With r2SCAN, we obtain for NiIrAs6 (No. 12) a maximum ρλ over the transport axes of 42.0 ×10⁻¹⁶ Ω m².
Calculations on Ti12In3Sn (No. 47) with r2SCAN yield a maximum ρλ over the transport axes of 19.4 ×10⁻¹⁶ Ω m² and a current spin polarization of -12 %.
With r2SCAN, we obtain for Mg12AuIn3 (No. 123) a maximum ρλ over the transport axes of 15.7 ×10⁻¹⁶ Ω m².
Calculations on TaAuAl (P4/nmm) with r2SCAN yield a maximum ρλ over the transport axes of 31.3 ×10⁻¹⁶ Ω m².
Calculations on WPd2Pt (No. 99) with r2SCAN yield a maximum ρλ over the transport axes of 10.3 ×10⁻¹⁶ Ω m².
With r2SCAN, we obtain for Ag2Au3Ga2 (No. 12) a maximum ρλ over the transport axes of 14.8 ×10⁻¹⁶ Ω m².
With r2SCAN, we obtain for YMn6Si6 (No. 191) a maximum ρλ over the transport axes of 99.7 ×10⁻¹⁶ Ω m².
With r2SCAN, we obtain for YRhBC (P4/nmm) a maximum ρλ over the transport axes of 21.6 ×10⁻¹⁶ Ω m².
Calculations on NiRhPt6 (No. 123) with r2SCAN yield a maximum ρλ over the transport axes of 7.60 ×10⁻¹⁶ Ω m² and a current spin polarization of 8 %.
Calculations on Pd4Au2Zn3 (No. 12) with r2SCAN yield a maximum ρλ over the transport axes of 11.6 ×10⁻¹⁶ Ω m².
With r2SCAN, we obtain for BaNi5Si3 (No. 63) a maximum ρλ over the transport axes of 26.9 ×10⁻¹⁶ Ω m².
With r2SCAN, we obtain for Mg2In (P-62m) a maximum ρλ over the transport axes of 16.8 ×10⁻¹⁶ Ω m².
Calculations on La2AlSn8 (No. 123) with r2SCAN yield a maximum ρλ over the transport axes of 18.1 ×10⁻¹⁶ Ω m².
Calculations on Zr6Co2N (No. 14) with r2SCAN yield a maximum ρλ over the transport axes of 38.0 ×10⁻¹⁶ Ω m².
With r2SCAN+rVV10, we obtain for Tl3BiSn2Te6 (No. 12) a maximum ρλ over the transport axes of 35.1 ×10⁻¹⁶ Ω m².
With r2SCAN, we obtain for Ti2MoPt (No. 123) a maximum ρλ over the transport axes of 14.5 ×10⁻¹⁶ Ω m².
With r2SCAN+rVV10, we obtain for Y4GaI5 (C2/m) a maximum ρλ over the transport axes of 143 ×10⁻¹⁶ Ω m².
With r2SCAN, we obtain for La2Rh3GaGe4 (P-4m2) a maximum ρλ over the transport axes of 31.7 ×10⁻¹⁶ Ω m².
Calculations on YZnTe2 (No. 38) with r2SCAN+rVV10 yield a maximum ρλ over the transport axes of 451 ×10⁻¹⁶ Ω m².
With r2SCAN, we obtain for Zr8Fe2Zn (No. 12) a maximum ρλ over the transport axes of 33.8 ×10⁻¹⁶ Ω m².
With r2SCAN, we obtain for Mg3Pt4In4 (Immm) a maximum ρλ over the transport axes of 19.8 ×10⁻¹⁶ Ω m².
Calculations on La2IrAgGe4 (Amm2) with r2SCAN yield a maximum ρλ over the transport axes of 53.2 ×10⁻¹⁶ Ω m².
With r2SCAN, we obtain for Y3Pd2Al4 (No. 12) a maximum ρλ over the transport axes of 43.8 ×10⁻¹⁶ Ω m².
With r2SCAN, we obtain for Ta5VMo4 (No. 123) a maximum ρλ over the transport axes of 15.3 ×10⁻¹⁶ Ω m².
Calculations on CeEu3O6 (R-3) with r2SCAN yield a maximum ρλ over the transport axes of 142 ×10⁻¹⁶ Ω m² and a current spin polarization of 100 %.
With r2SCAN, we obtain for SrCaZn4 (Imm2) a maximum ρλ over the transport axes of 18.6 ×10⁻¹⁶ Ω m².
Calculations on CaRh3GaSi (No. 187) with r2SCAN yield a maximum ρλ over the transport axes of 33.5 ×10⁻¹⁶ Ω m².
Calculations on Sr2Ni4GeP3 (No. 99) with r2SCAN yield a maximum ρλ over the transport axes of 25.9 ×10⁻¹⁶ Ω m².
Calculations on Y2Ir2Ga3 (No. 12) with r2SCAN yield a maximum ρλ over the transport axes of 20.4 ×10⁻¹⁶ Ω m².
Calculations on BaMgAu2Ga2 (P-3m1) with r2SCAN yield a maximum ρλ over the transport axes of 222 ×10⁻¹⁶ Ω m².
With r2SCAN, we obtain for ScTi5N4 (No. 12) a maximum ρλ over the transport axes of 31.3 ×10⁻¹⁶ Ω m².
Calculations on BaPt2Al9 (No. 141) with r2SCAN yield a maximum ρλ over the transport axes of 37.8 ×10⁻¹⁶ Ω m².